Within PBE, a neutral C vacancy (next to 2 Hf, 1 Nb and 3 Ti) in Hf2NbTi3C6 (space group C2/m) (24-atom cell) is found to have a density of states within about 0.4 eV of the Fermi level of 0.264 states/eV per atom.

Within revPBE, PtRuMn2P2 (space group Pmn2_1) is found to have a density of states within about 0.4 eV of the Fermi level of 0.389 states/eV per atom, a spin polarisation near the Fermi level of -22.28 % and a largest spin moment on one atom of 3.107 μB.

Within r2SCAN, MoTiN2 (space group P-6) is found to have a density of states within about 0.4 eV of the Fermi level of 0.282 states/eV per atom.

Bi substituting for Ge (site 3 of 3) in SnSi4C2Ge3 (space group Cm) (1 in 9) was studied in LDA, where its density of states within about 0.4 eV of the Fermi level equals 0.102 states/eV per atom.

Al2PAs (space group R-3m) was studied in PBE, where its density of states within about 0.4 eV of the Fermi level equals 0.328 states/eV per atom.

Within PBE, a substitutional cadmium atom (Cd_Zn) in hcp Zn (space group P6_3/mmc) (4.17% Cd-doped) is found to have a density of states within about 0.4 eV of the Fermi level of 0.235 states/eV per atom.

Ti4Zr2TaHfSi8 (space group Cm) was studied in WC, where its density of states within about 0.4 eV of the Fermi level equals 0.373 states/eV per atom.

Within PBE+D3(BJ), Cr substituting for Ta in TaWS4 (space group P-6m2) (under +1% of biaxial strain in the (0001) plane, 1 in 4) is found to have a density of states within about 0.4 eV of the Fermi level of 0.267 states/eV per atom, a spin polarisation near the Fermi level of -27.26 %, a net spin moment of the cell of 0.949 μB and a largest spin moment on one atom of 1.364 μB.

corundum-type Ti2O3 was studied in RPBE (remark: doubtful), where its density of states within about 0.4 eV of the Fermi level equals 0.501 states/eV per atom.

H substituting for N (next to 2 Nb and 4 Ti) in Ti2NbVN4 (space group Pmmm) (25% H) was studied in r2SCAN, where its density of states within about 0.4 eV of the Fermi level equals 0.529 states/eV per atom.

Within PBE, a gallium substitutional on silicon (Ga_Si) (site 1 of 5) in Ti4GeSi7 (space group C2) (4.76% Ga-doped) is found to have a density of states within about 0.4 eV of the Fermi level of 0.392 states/eV per atom.

A zirconium substitutional on hafnium (Zr_Hf) in Ti3Hf2CN4 (space group R-3m) (25% Zr-doped) was studied in SCAN, where its density of states within about 0.4 eV of the Fermi level equals 0.362 states/eV per atom.